At the r2SCAN+U level, monoclinic Fe2K3Cl9 (C2) shows a crystal density of 2.51 g/cm³ and an energy relative to the most stable decomposition products of 18 meV per atom.
At the DFT-r2SCAN level, Cs2GeSi (C2/c) shows a crystal density of 3.77 g/cm³, an energy relative to the most stable decomposition products of 15 meV per atom and an energy of cohesion of 2.71 eV/atom.
At the DFT-r2SCAN level, orthorhombic SrTlCs2Br5 (Pmc21) shows a crystal density of 4.25 g/cm³, an energy relative to the most stable decomposition products of 32 meV per atom and an energy of cohesion of 3.23 eV/atom.
At the r2SCAN+rVV10 level, tetragonal AuRbO (I4/mmm) shows a crystal density of 7.08 g/cm³, an energy relative to the most stable decomposition products of -48 meV per atom and an energy of cohesion of 3.43 eV/atom.